First-principles data

1. Si2Cl6 adsorbed on Si-terminated Mo3Si(110) precovered with 7.4 Cl per nm², 1.35 nm² cell: rev-vdW-DF2 (remark: this method missed its lab check on clean surfaces; it binds differently on the clean surface) coverage-induced change in adsorption energy from the clean surface (positive if weaker) 0.21 eV
2. wurtzite AlN in P63mc, Mo on Al's site, charge -1, spin 2, about C1 symmetry, nucleus: Mo with 4 N at 2.11 to 2.18 Å, part of the defect and with the most spin: HSE (remark: transition-metal guests' couplings missed their lab check; the orbital term is left out, and may be large) A_iso(⁹⁵Mo) 51.5 MHz, anisotropic ⁹⁵Mo hyperfine constant b (A∥ = a + 2b) 8.79 MHz
3. beta-Ga2O3, lithium–hydrogen complex (Li(Ga)–H(i)), charge 0, at a 4-fold site of Ga, C1 symmetry, atom: the defect's Li, with 4 O and 1 H as neighbours: r²SCAN (remark: a nearby empty level may soften the modes too much) Einstein frequency along the stiffest axis (all other atoms fixed) 615 1/cm, second-highest vibrational wavenumber from the single-atom partial Hessian (all other atoms frozen) 505 1/cm, ν̃_E (softest axis, all other atoms fixed) 411 1/cm
4. MoO(OH)Br2 adsorbed on Si-terminated Mo5Si3(110): rev-vdW-DF2 (remark: some starts fell apart, so it may be short-lived) longest molybdenum-oxygen bond length in the adsorbate 2.29 Å, O-H bond length of the adsorbed species 0.98 Å
5. RuO4 adsorbed on Ru/Si-terminated CsCl-type RuSi(110) precovered with 4.1 N(CH3)2 per nm², 0.97 nm² cell: r²SCAN+rVV10//rev-vdW-DF2 (remark: the same calculation in rev-vdW-DF2 missed its lab check on clean surfaces; the surface itself rearranges; the layer rearranges into a higher form than its reference, and a lower one may exist; an adsorbed state may be short-lived) adsorption energy, with more negative values meaning stronger binding -4.77 eV, coverage-induced change in adsorption energy from the clean surface (positive if weaker) 0.67 eV
6. non-crystalline In-Zn oxide of metal composition In:Zn = 5:1, O atom (bonded to 4 In at 2.19 to 2.25 Å), defect-free, quenched sample 7: r²SCAN (remark: such values missed their lab check; a learned potential made the glass) C_Q(¹⁷O) 1.80 MHz, η (EFG) 0.77
7. CdTe in No. 216, Cu interstitial at the Te-core 30° Shockley partial dislocation, Burgers vector 1/6⟨112⟩, line along ⟨110⟩, glide plane (111), lowest core structure found, one defect per 18.5 Å of line: HSE06 on r²SCAN geometries (remark: not checked against measurements) thermodynamically stable defect charge state at the core, EF at 57% of the band gap above the VBM 1 e, ground-state charge of the defect in bulk material away from the dislocation, Fermi level 57% of the gap above the valence band edge 1 e
8. β-Si3N4(0001) with 6.0 NH2 and 6.0 NH per nm², C atom (in a molecule with no bond to the surface; bonded to H, 2 C and Hf; one of 5 alike) of intact adsorbed HfCp(NMe2)3, coverage 0.67 per nm²: HSE06 ΔSCF on r²SCAN+rVV10 geometries (remark: its lab check passed, but had no case like this) EB(C 1s) (adsorbate-free surface E_vac = 0, calibrated to one experimental line) 289.24 eV
9. 4H-SiC in P63mc, B on C's site next to P on C's site, 4H polytype, charge +1, spin 1/2, on the quasi-cubic site of C and the quasi-cubic site of C, about C1 symmetry, nucleus: Si with 2 C at 1.84 to 1.85 Å, 1 B at 1.93 Å and 1 P at 2.17 Å, 1.93 Å from the atom with the most spin: DD-PBE0 on HSE06 geometries net spin within the atom's Voronoi cell 0.043 electrons
10. amorphous In-Ga-Zn oxide (In:Ga:Zn = 4:1:1), O atom (bonded to 2 In and 1 Ga; 3.95 Å from the defect) at an O vacancy with one H 4.1 Å away (charge -1; as H on metal; the missing O was bonded to 3 In and 1 Ga; the metals nearest to the vacant site are In at 1.6 Å, In at 1.7 Å, In at 2.5 Å, In at 3.3 Å and In at 3.4 Å): r²SCAN (remark: such values missed their lab check; a learned potential made the glass; it may ionize in a larger cell; metals trap two of the electrons, and in HSE06 such forms are almost never as stable as charge +1) C_Q(¹⁷O) 4.32 MHz, η (EFG) 0.58
11. clean aluminum (111) surface, ordered monolayer of the sulfonic acid C6H6O3S (R-SO3H → RSO3* + ½ H2, R = phenyl), 4.15 molecules per nm², 2 per cell: rev-vdW-DF2 (remark: not checked against measurements) surface work function prior to functionalisation 4.23 eV
12. zinc-blende BN, beryllium–hydrogen complex (Be(B)–H(i)), charge -1, spin 1/2, about C3v symmetry, nucleus: N with 4 B at 1.56 to 1.58 Å, 3.09 Å from the atom with the most spin, mean of 3 alike: PBEsol on HSE06 geometries (remark: this charge is never the stable one) ¹⁴N isotropic hyperfine coupling constant 10.8 MHz, axial part b of the ¹⁴N hyperfine interaction (A∥ = a_iso + 2b) 0.20 MHz, ¹⁴N quadrupole coupling constant e²qQ/h -0.06 MHz, net spin within the atom's Voronoi cell 0.005 electrons
13. GaAs (F-43m) with Pb on 6.25% of the Ga sites (1.4×10²¹ cm⁻³), periodic array of neutral dopants, at the undoped r2SCAN lattice, no spin-orbit coupling: r²SCAN (remark: not checked against measurements; its carriers are neither clearly free nor bound; the conduction band edge is ill-defined) dopant-induced energy shift of the lowest level arising from conduction-band-edge splitting in the majority-spin channel -0.319 eV, spectral weight of the lowest CBM-derived majority-spin level 65 %, doping-induced shift of the second-lowest sublevel of the split conduction band edge (majority spin) 0.219 eV, majority-spin spectral weight of the second-lowest split conduction-band-edge level 34 %
14. gaseous AlMe(PH3), name: methyl(phosphine)aluminium: binary-encounter-Bethe (BEB) theory on G0W0 levels//ωB97X-D3(BJ) (remark: not checked against measurements) electron-impact TICS at 50 eV 12.9 Å², electron-impact TICS at 70 eV 12.7 Å², electron-impact TICS at 100 eV 11.7 Å², electron-impact TICS at 200 eV 8.49 Å², electron-impact TICS at 500 eV 4.67 Å², electron-impact TICS at 1000 eV 2.75 Å²
15. Ta2N in No. 162, osmium incorporated on the tantalum sublattice: optB86b-vdW on r²SCAN geometries (remark: not checked against measurements) Os impurity formation energy, referenced to bulk Os and bulk Ta 2.78 eV
16. Cl loss from Ti(CH3)Cl3* to give Ti(CH3)Cl2* and Cl* on the Al-terminated (110) facet of Al3Ti already carrying 17.9 Ti adatoms per nm², 1.4 nm² cell: rev-vdW-DF2 (remark: this method missed its lab check on clean surfaces' barriers; the surface itself rearranges; the program warned about an electronic state; the clean surface was searched harder than the layer) TS energy shift, covered minus clean surface, gas-referenced -4.58 eV
17. the aqueous cleavage of the Si-N bond of Si(NHSiH3)F2-NHSiH3 (a cluster model of silicon nitride) by F⁻, 3 further explicit waters, etchant at 1 mol/L, an alternative to the lowest path found, associative path: ωB97M-V/C-PCM//B3LYP-D4 (remark: this method missed its lab check; ωB97M-V's Si-N barriers are far below those from measured etch rates) Gibbs energy of activation at 25 °C taken as the largest increase from the reactants or any preceding minimum 63.6 kJ/mol
18. Ta in No. 229, Re randomly substituted for Ta, 3.0 per 100 lattice sites: GGA-PBEsol typical nearest-neighbor distance d(Re–Re) 4.68 Å, typical nearest-neighbor distance from Re to Ta 2.76 Å, typical nearest-neighbor distance d(Ta–Ta) 2.82 Å
19. non-crystalline In-Zn oxide of metal composition In:Zn = 1:5, O atom (neighbours Zn at 2.00 Å (which has 4 O), Zn at 2.11 Å (4 O), In at 2.15 Å (6 O), In at 2.21 Å (5 O)), defect-free, quenched sample 5, 1 eV broadening, energy scale calibrated to ZnO's measured peak: r²SCAN with a full core hole (remark: such values missed their lab check; a learned potential made the glass) onset energy of the oxygen K-edge NEXAFS spectrum at the 0.25 Mb level 531.45 eV, center of gravity of the O K-edge absorption from 528 to 548 eV 538.16 eV, 1st peak energy in O K-XANES (of 3 peaks) 533.5 eV, hν at the 2nd of 3 O K-edge absorption maxima 535.5 eV, O K-edge photoabsorption peak location (no. 3 of 3) 538.0 eV
20. reaction Al(CH3CH(CH2)CH3)2(Cp)* → Al(CH3CH(CH2)CH3)2* + (Cp)* on Al/Cu-terminated θ-CuAl2(101): RPBE//rev-vdW-DF2 (remark: only an estimate, as no saddle converged) transition-state energy relative to the gas-phase reactant 0.63 eV
21. Mg-doped Σ27 (115)[1-10] symmetric tilt grain boundary in fcc Cu, substituting for Cu, 3.01 solute atoms per nm²: r²SCAN (remark: may depend on the cell's size) nearest-neighbor Mg-Mg distance (shortest) 2.53 Å, minimum Mg-Cu internuclear distance 2.63 Å, Bader charge of the Mg solute 1.52 e, change in grain boundary normal expansion with respect to the clean boundary 0.14 Å
22. intermediate 1 in the scission of the W-O bond of WO3 (cluster model WO2(OH)-OWO2OH) by HBr in an aqueous medium, 3 further explicit waters, etchant at 1 mol/L, its parts already together, a path on which the metal first binds the new group; at this point: with the bond whole and a new group other than water on the metal: ωB97M-V/SMD//B3LYP-D4 Wiberg bond index of the W–O bond to the leaving group 0.82, IAO partial charge of the central W 1.91 e, intrinsic atomic orbital (IAO) charge of the departing oxygen -0.81 e, Wiberg index of the W–Br bond just formed 0.60
23. the transition state of the gas-phase silylation MgCp2 + SiH4 → Mg(SiH3)Cp + CpH, singlet path: ωB97X-D3(BJ) imaginary frequency ν‡ (absolute value) 1177 1/cm, net Hirshfeld charge on the first reactant moiety 0.13 e
24. clean InSb(110), reaction H2S(g) → SH* + H* (dissociative adsorption; SH goes to the In atom and H to the Sb atom) at two bonded surface atoms (bare In and bare Sb), 1.80 nm² cell: RPBE//r²SCAN+rVV10 (remark: not checked against measurements) reactant adsorption energy (negative if bound) -0.20 eV, reaction energy ΔE, separated reactants → product 0.18 eV, reaction energy relative to the separated reactants, product at the best site found -0.09 eV
25. Al3Hf in No. 139, freestanding NW (wire axis ∥ [110], D = 1.28 nm), D022 structure, 42 atoms per repeat, as Al31Hf11: PBEsol on rescaled r²SCAN geometries (remark: not checked against measurements) per-atom excess energy E_exc vs. bulk (0 K, extra atoms vs. Hf metal) 0.645 eV per atom, 0 K surface excess energy per nominal area with a metallic Hf reservoir for off-stoichiometric atoms 1.95 J m-2
26. anatase TiO2 in I41/amd, Au migration by the interstitial mechanism, path: the lowest for long-range travel, charge +1: HSE (remark: not checked against measurements) activation barrier for hopping 1.09 eV, migration volume ΔVm = ∂Em/∂P 3.2 Å3, ∂Em/∂ε_biax in the (001) plane, tensile strain positive -76 meV/%, (∂Em/∂ε)_min over orientations, uniaxial stress along [100], tension positive -176 meV/%, (∂Em/∂ε)_max over orientations, uniaxial stress along [100], tension positive 116 meV/%
27. GaAs, gallium–sulfur complex (Ga(As)–S(As)), charge 0, spin 1/2, about C1 symmetry, nucleus: As with 4 Ga at 2.45 to 2.51 Å, 3.95 Å from the atom with the most spin: DD-PBE0 on HSE06 geometries (remark: sensitive to the k-mesh; the sign means little, as η is near 1) ⁷⁵As nuclear quadrupole coupling constant -13.2 MHz
28. non-crystalline Ga-Zn oxide of metal composition Ga:Zn = 1:5, O atom (bonded to 4 Zn at 1.95 to 2.06 Å) (the lower in coupling of 2 such), defect-free, quenched sample 6: HSE06 on r²SCAN geometries (remark: such values missed their lab check; a learned potential made the glass) C_Q(¹⁷O) -1.77 MHz
29. SiCl4 adsorbed on Ni-terminated δ-Ni2Si(100) (axes b < a < c) precovered with 3.8 SiCl per nm², 1.05 nm² cell: rev-vdW-DF2 nearest surface Ni distance from adsorbate Cl 2.31 Å, longest chlorine-silicon bond length in the adsorbate 2.09 Å
30. substrate-free 1L 2H-WTe2 with one F adatom: rev-vdW-DF2 (remark: a carrier spreads over the cell; its spin or shape changed in this method; not checked against measurements) binding energy of the free neutral atom to the sheet (positive if bound) 2.61 eV
31. ideal bcc Mo crystal, pulled normal to (110) at 0 K with the lateral lattice held and no shear, in its smallest cell, which allows no slip: r²SCAN (remark: not checked against measurements) ideal tensile strength σ_max (peak normal stress) 46.2 GPa
32. non-crystalline Ga-Zn oxide of metal composition Ga:Zn = 1:2, O atom (bonded to 1 Ga and 3 Zn; 3.15 Å from the defect) (the lower in shift of 2 such) at an O vacancy (charge 0; the missing O was bonded to 1 Ga and 3 Zn; nearest metals Zn at 1.4 Å, Zn at 1.8 Å, Zn at 1.8 Å, Ga at 3.2 Å and Zn at 3.2 Å): r²SCAN (remark: not checked against measurements; a learned potential made the glass; includes a lasting rearrangement of the glass; with the core hole its sign may differ) O 1s binding energy shift in the initial-state approximation, relative to the O mean in the pristine film -0.20 eV, initial-state oxygen 1s core-electron binding energy minus that of the same atom without the defect 0.10 eV